Simulation summary

| compound | symmetry | case | method | remark | result |
|---|---|---|---|---|---|
| Sc3CoIn3Ge2 | P31m | As substituting for Ge, 1 in 6 | r2SCAN meta-GGA | - | DOS within ~0.4 eV of E_F 0.485 states/eV per atom |
| tetragonal Hf2NbGe | P4/mmm, no. 123 | - | r2SCAN-L | - | DOS within ~0.4 eV of E_F 0.741 states/eV per atom |
| tetragonal Zr4Ni4LiAg | P4/m, no. 83 | - | r2SCAN meta-GGA | - | DOS within ~0.4 eV of E_F 0.686 states/eV per atom; mixing energy relative to Zr2Ni2Ag and Zr2Ni2Li in the P4/mbm structure -5.348 meV/atom |
| RuB | P-6m2 | W substituting for Ru, 1 in 18 | AM05 | - | DOS within ~0.4 eV of E_F 0.344 states/eV per atom |
| tetragonal Zr2AgS4 | I41/amd, no. 141 | Sc_Zr center, substituted fraction x = 1/8 | mBEEF | - | DOS within ~0.4 eV of E_F 0.359 states/eV per atom |
| Mn3Co4Al | I4/mmm | neutral Co-on-Al antisite, 32-atom cell | DFT (PBEsol) | - | DOS within ~0.4 eV of E_F 0.803 states/eV per atom; spin polarization around the Fermi energy 48.86 %; M_tot per cell 52.31 μB; max. atomic spin moment m_s 2.801 μB |
| tetragonal Hf3Fe2Cu | P4/mmm, no. 123 | Cu_Fe[0] center, 24-atom supercell | r2SCAN meta-GGA | doubtful: the cells may be in different spin or electronic states, so their differences needn't come from the stated change | DOS within ~0.4 eV of E_F 0.680 states/eV per atom |
| orthorhombic La2Pd3ZnGe4 | C222, no. 21 | Cu_Ge center (site 2 of 3), substituted fraction x = 1/12 | DFT (PBEsol) | - | DOS within ~0.4 eV of E_F 0.431 states/eV per atom |
| L12 VPt3 | - | Zr_Pt center, substituted fraction x = 1/24 | r2SCAN meta-GGA | - | DOS within ~0.4 eV of E_F 0.838 states/eV per atom; spin polarization around the Fermi energy 65.31 %; M_tot per cell 13.52 μB; max. atomic spin moment m_s 1.796 μB |
| rhombohedral SnGe5Si8 | R3m, no. 160 | Ge_i[0] center, 42-atom supercell | HISS | - | DOS within ~0.4 eV of E_F 0.091 states/eV per atom |
| rhombohedral Hf2Ti2C3N | R-3m, no. 166 | V_Hf[0] center, 32-atom supercell | HSE06 hybrid DFT | - | DOS within ~0.4 eV of E_F 0.192 states/eV per atom |
| cubic Zr6AgIn | Pm-3, no. 200 | V_In[0] center, 32-atom supercell | HSE06 hybrid DFT | - | DOS within ~0.4 eV of E_F 0.812 states/eV per atom |
| monoclinic LiSr2Fe2N3 | C2/c, no. 15 | Fe_Sr[0] center, 32-atom supercell | HSE06 hybrid DFT | - | DOS within ~0.4 eV of E_F 0.011 states/eV per atom; M_tot per cell 4 μB; max. atomic spin moment m_s 3.148 μB |
| hexagonal W2Cr2CN3 | P-6m2, no. 187 | Si_C center, substituted fraction x = 1/4 | vdW-DF | - | DOS within ~0.4 eV of E_F 0.564 states/eV per atom |
| Ge3Sb2SeTe5 | P1 | Sn substituting for Ge (site 2 of 3), 1 in 9 | HSE06 hybrid DFT | doubtful | DOS within ~0.4 eV of E_F 0.193 states/eV per atom |
| monoclinic In3Ga3N4As2 | Cm, no. 8 | - | DFT-LDA | - | DOS within ~0.4 eV of E_F 0.086 states/eV per atom |
| Nb2W2S5Te3 | P3m1 | Ta substituting for Nb (site 2 of 2), 1 in 6 | r2SCAN meta-GGA | - | DOS within ~0.4 eV of E_F 0.448 states/eV per atom |
| monoclinic Sc3NiZn2 | P2/m, no. 10 | - | HISS | - | DOS within ~0.4 eV of E_F 0.494 states/eV per atom |
| BaCaRh2Ge2 | P4mm | neutral Rh-on-Ge antisite (site 1 of 2), 24-atom cell | r2SCAN meta-GGA | - | DOS within ~0.4 eV of E_F 0.491 states/eV per atom |
| Ca3GeN | Pm-3m | Pb substituting for Ge, 1 in 8 | r2SCAN meta-GGA | - | DOS within ~0.4 eV of E_F 0.625 states/eV per atom |
| orthorhombic CaIr2Sn2 | Cmme, no. 67 | Sr_Ca center, substituted fraction x = 1/6 | rev-vdW-DF2 | - | DOS within ~0.4 eV of E_F 0.487 states/eV per atom |
| trigonal W3MoSi2C6 | P3m1, no. 156 | - | r2SCAN meta-GGA | - | DOS within ~0.4 eV of E_F 0.465 states/eV per atom |
| tetragonal La2MnIr3P4 | P-4m2, no. 115 | Mo_Mn center, substituted fraction x = 1/4 | r2SCAN+rVV10 | - | DOS within ~0.4 eV of E_F 0.406 states/eV per atom; spin polarization around the Fermi energy 2.60 %; M_tot per cell 11.28 μB; max. atomic spin moment m_s 3.767 μB |
| rhombohedral Zr3Pd4 | R-3, no. 148 | Ni_Pd center (site 2 of 3), substituted fraction x = 1/16 | HISS | - | DOS within ~0.4 eV of E_F 0.485 states/eV per atom |